cubic CdCuSi [No. 216] by PBEsol → stiffness matrix element C44 26.55 GPa, intraband plasma frequency ωp (isotropic average) 7.452 eV, directionally averaged resistivity–mean free path product 9.559 10⁻¹⁶ Ω m², ν (Hill average) 0.373, isotropic aggregate VP 4.348 km s⁻¹, shear sound speed (polycrystalline) 1.957 km s⁻¹
rhombohedral LiSnBi [No. 166] by SevenNet-0 (machine-learned potential) → stiffness matrix element C44 10.30 GPa, ν (Hill average) 0.376, isotropic aggregate VP 2.575 km s⁻¹, shear sound speed (polycrystalline) 1.149 km s⁻¹, Debye temperature (elastic) 126.3 K
CaMoN2 [P63/mmc] by PBEsol → stiffness matrix element C44 168.1 GPa, ν (Hill average) 0.221, isotropic aggregate VP 8.566 km s⁻¹, shear sound speed (polycrystalline) 5.128 km s⁻¹, Debye temperature (elastic) 759.4 K
tetragonal MoCo4Rh2Ga [No. 123] by SevenNet-l3i5 (machine-learned potential) → stiffness matrix element C44 111.3 GPa, highest Γ-point phonon frequency of the simulation cell 247.8 1/cm, formation energy referenced to the P4/mmm phases of MoRh6Ga and MoCo6Ga 17.82 meV atom⁻¹, ν (Hill average) 0.311, isotropic aggregate VP 4.917 km s⁻¹, shear sound speed (polycrystalline) 2.574 km s⁻¹
Al6As5Sb [P-4m2] by PET-OMat-S (machine-learned potential) → stiffness matrix element C44 47.29 GPa, ν (Hill average) 0.256, empirical-model Hv 5.624 GPa, isotropic aggregate VP 5.535 km s⁻¹, shear sound speed (polycrystalline) 3.171 km s⁻¹, Debye temperature (elastic) 360.6 K
tetragonal strontium thiogallate (SrGa2S4) [No. 97] by PET-OMat-S (machine-learned potential) → stiffness matrix element C44 19.00 GPa, highest Γ-point phonon frequency of the simulation cell 379.6 1/cm, ν (Hill average) 0.255, isotropic aggregate VP 4.251 km s⁻¹, shear sound speed (polycrystalline) 2.439 km s⁻¹, Debye temperature (elastic) 278.4 K
rhombohedral ZnSnS3 [No. 148] by SevenNet-0 (machine-learned potential) (remark: doubtful: it relaxed to a cell whose proportions differ from the given one's by over 8%) → stiffness matrix element C44 1.30 GPa, ν (Hill average) 0.302
tetragonal Si2GeSn [No. 115] by PBEsol → stiffness matrix element C44 55.59 GPa, ν (Hill average) 0.232, empirical-model Hv 6.822 GPa, isotropic aggregate VP 5.501 km s⁻¹, shear sound speed (polycrystalline) 3.249 km s⁻¹, Debye temperature (elastic) 371.5 K
rhombohedral BaPdAg2 [No. 166] by PET-MAD-S 1.6 (machine-learned potential) → stiffness matrix element C44 9.42 GPa, ν (Hill average) 0.335, isotropic aggregate VP 3.175 km s⁻¹, shear sound speed (polycrystalline) 1.582 km s⁻¹, Debye temperature (elastic) 179.1 K
tetragonal Ca4BiSe2I [No. 139] by PET-OMat-S (machine-learned potential) → stiffness matrix element C44 17.49 GPa, ν (Hill average) 0.237, isotropic aggregate VP 3.895 km s⁻¹, shear sound speed (polycrystalline) 2.286 km s⁻¹, Debye temperature (elastic) 240.9 K
tetragonal AuCu4 [No. 87] by EAM (force field) → stiffness matrix element C44 41.51 GPa, ν (Hill average) 0.413, isotropic aggregate VP 3.329 km s⁻¹, shear sound speed (polycrystalline) 1.282 km s⁻¹, Debye temperature (elastic) 184.5 K
rhombohedral FrRuF6 [No. 148] by HISS → stiffness matrix element C44 3.00 GPa, largest atomic spin magnetic moment 1.966 μB, ν (Hill average) 0.193, isotropic aggregate VP 1.687 km s⁻¹, shear sound speed (polycrystalline) 1.041 km s⁻¹, Debye temperature (elastic) 125.8 K
rhombohedral Sb2S2Se [No. 166] by SevenNet-0+D3(BJ) (machine-learned potential) → stiffness matrix element C44 11.81 GPa, ν (Hill average) 0.318
tetragonal ZrPt5Sb [No. 123] by PET-MAD-S 1.6 (machine-learned potential) → stiffness matrix element C44 48.10 GPa, ν (Hill average) 0.324, isotropic aggregate VP 3.750 km s⁻¹, shear sound speed (polycrystalline) 1.915 km s⁻¹, Debye temperature (elastic) 244.4 K
tetragonal CaLaSe2 [No. 123] by MACE-MPA-0 (machine-learned potential) → stiffness matrix element C44 23.55 GPa, ν (Hill average) 0.245, isotropic aggregate VP 4.447 km s⁻¹, shear sound speed (polycrystalline) 2.583 km s⁻¹, Debye temperature (elastic) 282.8 K
trigonal Al2AsSb [No. 156] by PET-OMAD-S (machine-learned potential) → stiffness matrix element C44 25.79 GPa, ν (Hill average) 0.280, empirical-model Hv 4.438 GPa, isotropic aggregate VP 4.895 km s⁻¹, shear sound speed (polycrystalline) 2.705 km s⁻¹, Debye temperature (elastic) 303.3 K